With DFT (r2SCAN), we obtain for Ba3MgSn3 (C2/m) a states at the Fermi level of 0.16 per eV per atom.

With r2SCAN+rVV10 shifted to the HSE06 gap, we obtain for CmI2Cl (C2/m) a refractive index at long wavelengths of 1.93, an electronic permittivity of 3.72, a refractive index at 589 nm of 1.98, a birefringence at long wavelengths of 0.094, a birefringence at 589 nm of 0.110 and a Abbe number of 23.